Q: What does DFT (r2SCAN) give for LaMg3Ag2 (space group C2/m)?
A: The unscreened Drude plasma frequency ħω_p is 3.81 eV, the minimum unscreened ħω_p over polarizations is 3.08 eV, the first (lowest) plasmon energy is 10.41 eV, the plasmonic quality factor −ε1/ε2 at 633 nm is 0.80, the solar absorptivity of the opaque material is 29 % and the luminous transmittance of a 10 nm thick film is 33 %.

Task: estimate the hybrid DFT (HSE06) result for Cs2TlMg2Br7 (space group I4/mmm).
Answer: calculated Eg 4.5 eV

Q: What does r²SCAN+rVV10 give for Sn(IO3)4 (space group P-1)?
A: The energy above hull (E_hull) is 4 meV atom⁻¹, the cohesive energy is 3.14 eV/atom, the ρ is 5.21 g/cc and the E_form (SOC) is -0.562 eV/atom.

Q: What does DFT (r2SCAN) give for Al2(Se2O5)(SeO3)2 (space group Pc)?
A: The K/μ is 1.77, the longitudinal wave speed cL is 5.68 km s⁻¹, the speed of sound (transverse waves) is 3.23 km s⁻¹, the average sound velocity is 3.59 km s⁻¹, the Debye temperature TD is 450 K and the κ_min is 1.2 W/m·K.

Q: What does DFT (r2SCAN) give for MgRh2Ge (space group P4/mmm)?
A: The reflectance at 450 nm is 52 %, the reflectance at 550 nm is 49 %, the reflectance at 633 nm is 48 % and the reflectance at 650 nm is 48 %.

Task: estimate the DFT (r2SCAN) result for Y4SiPSe2 (space group P2/m).
Answer: elastic constant C11 148 GPa, elastic constant C12 39.8 GPa, elastic constant C13 50.2 GPa, elastic constant C22 148 GPa, elastic constant C23 50.8 GPa and elastic constant C33 131 GPa

Q: What does r²SCAN+U give for NpSnBr6 (space group P-31c)?
A: The 4p orbital population per Br atom (occupied states) is 5.3 and the VBM-referenced center of mass of the occupied Br 4p partial DOS is -2.18 eV.

Q: What does hybrid DFT (HSE06) give for MgInGaF6 (space group P312)?
A: The calculated minimum direct band gap is 5.06 eV and the bandgap calculated with spin–orbit coupling (SOC) is 4.83 eV.